We ran rev-vdW-DF2 on Nb2PdSeTe5 (No. 8) (remark: doubtful: it includes the strain energy of another functional's geometry) and found that its energy of mixing from PdNb2Se6 and PdNb2Te6 in the C2/m structure is 8.585 meV/atom.